Computed values

Formula & Space group & System & Method & Remark & Result \\
\hline
α-GaN & - & N-site As, charge 0 & r2SCAN & such values missed their lab check & mean N 1s BE shift vs. defect-free bulk in the initial-state approximation (9 atoms 3.3 Å from the defect centre, lower-valued of 2 groups at this distance) -0.03 eV; initial-state N 1s core-level shift (CLS, binding-energy scale) from pristine bulk for one atom in the shell 3.3 Å from the defect center, higher in value of the shell's 2 site classes 0.00 eV; defect-induced change in the 1s binding energy of one nitrogen atom 5.2 Å from the center of the defect (initial-state model, relative to the perfect crystal) 0.06 eV \\
beta-Si3N4 & P63/m & N on Si's site, charge -3 & r2SCAN & such values missed their lab check & defect-induced change in the 1s binding energy of one nitrogen atom 0.9 Å from the center of the defect (initial-state model, relative to the perfect crystal) -0.42 eV; defect-induced change in the 1s binding energy of one nitrogen atom 1.3 Å from the center of the defect (initial-state model, relative to the perfect crystal) -0.94 eV; defect-induced change in the 1s binding energy of one nitrogen atom 1.4 Å from the center of the defect (initial-state model, relative to the perfect crystal) -1.65 eV; defect-induced change in the 1s binding energy of one nitrogen atom 2.4 Å from the center of the defect (initial-state model, relative to the perfect crystal) -3.96 eV; defect-induced change in the 1s binding energy of one nitrogen atom 2.6 Å from the center of the defect (initial-state model, relative to the perfect crystal) -3.93 eV; defect-induced change in the 1s binding energy of one nitrogen atom 3.0 Å from the center of the defect (initial-state model, relative to the perfect crystal) -1.73 eV \\